MnP-type NiGe by DFT (PBEsol) -> heat of formation -0.38 eV per atom
Li2PdO2 (C2/m) by DFT (PBE) -> heat of formation -1.14 eV per atom